α-PbO2-structured TiO2 with 1 Dy_Ti and 1 Ta_Ti substitutions in 8 formula units, most stable configuration found, fully relaxed cell | DFT (LDA) (remark: the same calculation in r2SCAN+rVV10 missed its lab check; the α-PbO2-type cell is partly reconstructed; these methods wrongly put other TiO2 phases below rutile; the α-PbO2-type cell's phonons weren't tested) | relative energy (rutile = 0): -129.3 meV per formula unit
TiO2 in the α-PbO2 structure with 2 Ti replaced by Gd and 1 oxygen vacancy in a cell of 8 formula units, most stable configuration found, fully relaxed cell | DFT (LDA) (remark: the same calculation in r2SCAN+rVV10 missed its lab check; the α-PbO2-type cell is probably only metastable; the α-PbO2-type cell is partly reconstructed; these methods wrongly put other TiO2 phases below rutile; the α-PbO2-type cell's phonons weren't tested) | relative energy (rutile = 0): -159.8 meV per formula unit
anatase TiO2 with 1 N for O and 1 F for O in 16 formula units, lowest arrangement found, stress-free | r²SCAN+rVV10 (remark: this method missed its lab check; these methods wrongly put other TiO2 phases below rutile) | relative energy (rutile = 0): -0.1 meV per formula unit
anatase cell of 8 TiO2 units with 1 In and 1 Sb occupying Ti positions, most stable configuration found, fully relaxed cell | r²SCAN+rVV10 (remark: this method missed its lab check; these methods wrongly put other TiO2 phases below rutile) | relative energy (rutile = 0): 74.3 meV per formula unit